Calculated properties

PBEsol run on orthorhombic Si2P2S (Cmc21) finished: lowest optical phonon frequency at Γ (imaginary shown as negative) = 90.05 1/cm